Relaxed structures from a DFT study of the step OMe* + H* → MeOH (earlier: MeOH dissociates at a bond to H) on bare Ir(111)

They can include metastable forms, forms that only their symmetry keeps from distorting, and reference structures, such as a clean host or a free molecule. Many lattices were held, and may come from another functional. Learned potentials proposed many of the starting structures, and made any amorphous part.

A slab (1 C, 4 H, 64 Ir and 1 O atoms), relaxed in r2SCAN+rVV10 with the first 32 atoms held:
70
Lattice="10.8437 0 0 -5.4218 9.3909 0 0 0 20" pbc="T T F"
Ir 0 1.565 4.75
Ir 2.711 1.565 4.75
Ir 5.422 1.565 4.75
Ir 8.133 1.565 4.75
Ir -1.355 3.913 4.75
Ir 1.355 3.913 4.75
Ir 4.066 3.913 4.75
Ir 6.777 3.913 4.75
Ir -2.711 6.261 4.75
Ir 0 6.261 4.75
Ir 2.711 6.261 4.75
Ir 5.422 6.261 4.75
Ir -4.066 8.608 4.75
Ir -1.355 8.608 4.75
Ir 1.355 8.608 4.75
Ir 4.066 8.608 4.75
Ir 1.355 0.783 6.963
Ir 4.066 0.783 6.963
Ir 6.777 0.783 6.963
Ir 9.488 0.783 6.963
Ir 0 3.13 6.963
Ir 2.711 3.13 6.963
Ir 5.422 3.13 6.963
Ir 8.133 3.13 6.963
Ir -1.356 5.478 6.963
Ir 1.355 5.478 6.963
Ir 4.066 5.478 6.963
Ir 6.777 5.478 6.963
Ir -2.711 7.826 6.963
Ir 0 7.826 6.963
Ir 2.711 7.826 6.963
Ir 5.422 7.826 6.963
Ir -1.347 2.346 9.153
Ir 6.781 2.347 9.154
Ir 1.361 2.356 9.176
Ir 4.068 2.353 9.155
Ir -2.703 4.693 9.153
Ir 0.022 4.682 9.185
Ir 2.704 4.685 9.192
Ir 5.423 4.695 9.155
Ir -1.349 7.037 9.154
Ir 1.364 7.035 9.156
Ir 4.071 7.035 9.157
Ir 6.776 7.035 9.151
Ir -5.416 9.387 9.152
Ir -2.708 9.389 9.152
Ir 0.005 9.389 9.152
Ir 2.717 9.388 9.153
Ir 2.736 1.542 11.336
Ir -0.014 1.55 11.334
Ir 5.432 1.56 11.339
Ir 8.134 1.56 11.338
Ir -1.375 3.905 11.333
Ir 6.796 3.903 11.341
Ir -2.707 6.261 11.336
Ir -0.007 6.28 11.334
Ir -4.063 8.609 11.336
Ir -1.355 8.606 11.337
Ir 1.358 8.613 11.338
Ir 4.073 8.622 11.341
Ir 1.349 3.898 11.441
Ir 4.099 3.87 11.359
Ir 2.683 6.299 11.357
Ir 5.456 6.276 11.365
H 4.059 5.478 12.36
O 1.317 3.956 13.409
H 0.415 2.133 13.842
H 2.194 2.145 13.926
C 1.291 2.758 14.119
H 1.235 2.997 15.188

A slab (1 C, 4 H, 64 Ir and 1 O atoms), relaxed in rev-vdW-DF2 with the first 32 atoms held:
70
Lattice="10.8437 0 0 -5.4218 9.3909 0 0 0 20" pbc="T T F"
Ir 0 1.565 4.75
Ir 2.711 1.565 4.75
Ir 5.422 1.565 4.75
Ir 8.133 1.565 4.75
Ir -1.355 3.913 4.75
Ir 1.355 3.913 4.75
Ir 4.066 3.913 4.75
Ir 6.777 3.913 4.75
Ir -2.711 6.261 4.75
Ir 0 6.261 4.75
Ir 2.711 6.261 4.75
Ir 5.422 6.261 4.75
Ir -4.066 8.608 4.75
Ir -1.355 8.608 4.75
Ir 1.355 8.608 4.75
Ir 4.066 8.608 4.75
Ir 1.355 0.783 6.963
Ir 4.066 0.783 6.963
Ir 6.777 0.783 6.963
Ir 9.488 0.783 6.963
Ir 0 3.13 6.963
Ir 2.711 3.13 6.963
Ir 5.422 3.13 6.963
Ir 8.133 3.13 6.963
Ir -1.356 5.478 6.963
Ir 1.355 5.478 6.963
Ir 4.066 5.478 6.963
Ir 6.777 5.478 6.963
Ir -2.711 7.826 6.963
Ir 0 7.826 6.963
Ir 2.711 7.826 6.963
Ir 5.422 7.826 6.963
Ir 5.427 -0.001 9.168
Ir -1.348 2.347 9.168
Ir 6.781 2.347 9.169
Ir 1.36 2.357 9.193
Ir 4.067 2.353 9.17
Ir -2.704 4.694 9.167
Ir 0.021 4.683 9.199
Ir 2.704 4.686 9.207
Ir 5.423 4.695 9.17
Ir -1.35 7.038 9.169
Ir 1.364 7.036 9.171
Ir 4.07 7.036 9.172
Ir 6.776 7.037 9.167
Ir -5.416 9.387 9.167
Ir -2.708 9.389 9.167
Ir 2.716 9.389 9.168
Ir 2.733 1.544 11.365
Ir -0.015 1.552 11.363
Ir 5.431 1.56 11.368
Ir 8.133 1.561 11.367
Ir -1.375 3.906 11.361
Ir 4.097 3.873 11.387
Ir 6.794 3.905 11.37
Ir -2.708 6.262 11.365
Ir -0.008 6.279 11.362
Ir 2.683 6.297 11.385
Ir 5.454 6.276 11.393
Ir -4.064 8.61 11.365
Ir -1.356 8.607 11.367
Ir 1.357 8.614 11.367
Ir 4.071 8.622 11.37
Ir 1.348 3.898 11.475
H 4.056 5.48 12.418
O 1.321 3.963 13.452
H 0.412 2.133 13.898
H 2.204 2.145 13.98
C 1.295 2.764 14.175
H 1.24 3.015 15.25

A slab (1 C, 4 H, 64 Ir and 1 O atoms), relaxed in PBEsol with the first 32 atoms held:
70
Lattice="10.8437 0 0 -5.4218 9.3909 0 0 0 20" pbc="T T F"
Ir 0 1.565 4.75
Ir 2.711 1.565 4.75
Ir 5.422 1.565 4.75
Ir 8.133 1.565 4.75
Ir -1.355 3.913 4.75
Ir 1.355 3.913 4.75
Ir 4.066 3.913 4.75
Ir 6.777 3.913 4.75
Ir -2.711 6.261 4.75
Ir 0 6.261 4.75
Ir 2.711 6.261 4.75
Ir 5.422 6.261 4.75
Ir -4.066 8.608 4.75
Ir -1.355 8.608 4.75
Ir 1.355 8.608 4.75
Ir 4.066 8.608 4.75
Ir 1.355 0.783 6.963
Ir 4.066 0.783 6.963
Ir 6.777 0.783 6.963
Ir 9.488 0.783 6.963
Ir 0 3.13 6.963
Ir 2.711 3.13 6.963
Ir 5.422 3.13 6.963
Ir 8.133 3.13 6.963
Ir -1.356 5.478 6.963
Ir 1.355 5.478 6.963
Ir 4.066 5.478 6.963
Ir 6.777 5.478 6.963
Ir -2.711 7.826 6.963
Ir 0 7.826 6.963
Ir 2.711 7.826 6.963
Ir 5.422 7.826 6.963
Ir -1.346 2.345 9.142
Ir 6.781 2.346 9.14
Ir 4.066 2.352 9.143
Ir -2.704 4.693 9.138
Ir 5.424 4.695 9.141
Ir -1.349 7.038 9.14
Ir 1.363 7.036 9.142
Ir 4.069 7.036 9.145
Ir 6.776 7.036 9.136
Ir -5.416 9.387 9.142
Ir -2.708 9.389 9.141
Ir 0.005 9.39 9.14
Ir 2.717 9.388 9.14
Ir 1.36 2.356 9.163
Ir 0.02 4.683 9.167
Ir 2.704 4.687 9.175
Ir 2.741 1.541 11.316
Ir -0.019 1.55 11.319
Ir 5.433 1.561 11.313
Ir 8.131 1.561 11.312
Ir -1.376 3.908 11.306
Ir 4.099 3.874 11.33
Ir 6.796 3.903 11.314
Ir -2.708 6.261 11.309
Ir -0.006 6.278 11.308
Ir 2.684 6.295 11.332
Ir 5.455 6.274 11.337
Ir -4.062 8.605 11.308
Ir -1.354 8.603 11.311
Ir 1.358 8.611 11.312
Ir 4.071 8.619 11.314
Ir 1.348 3.901 11.404
H 4.055 5.485 12.34
O 1.317 3.813 13.379
H 0.41 1.939 13.513
H 2.206 1.941 13.596
C 1.297 2.552 13.907
H 1.236 2.6 15.013
